Computed values

## α-cristobalite SiO2(101) with 4.9 single silanols per nm², surface O atom (bonded to Si, and to Hf of the adsorbate; 0.4 Å below the adsorbate-free surface's top heavy atom) beside the adsorbed product of the step O-Hf(NEtMe)3* + O3 → O-Hf(NEtMe)2(NMeCHMe-OOOH)* (earlier: Hf(NEtMe)4 binds at O-H and loses NEtMe as HNEtMe), coverage 0.61 per nm²
HSE06 ΔSCF on r2SCAN+rVV10 geometries results
remark: its lab check passed, but had no case like this; the product may have lower forms
core-level O 1s binding energy (from the vacuum level of the adsorbate-free surface, calibrated to one measured line): 536.34 eV
core-level O 1s binding-energy shift (relative to the substrate's own line): -1.61 eV

## InGaZnO4 quenched into the amorphous state at 270 K ps⁻¹, O atom (bonded to 3 In, 1 Ga and 1 Zn; to 2 In, 1 Ga and 1 Zn without the defect; 3.11 Å from the defect) at an O vacancy holding two H (charge 0; as two H on metals; the missing O was bonded to 1 In, 1 Ga and 2 Zn; nearest metals Ga at 1.9 Å, Zn at 2.1 Å, Zn at 3.1 Å, In at 3.3 Å and In at 3.4 Å)
HSE06 on r2SCAN geometries results
remark: such values missed their lab check; a learned potential made the glass; includes a lasting rearrangement of the glass; the sign means little, as η is near 1
quadrupole coupling C_Q of ¹⁷O: 1.29 MHz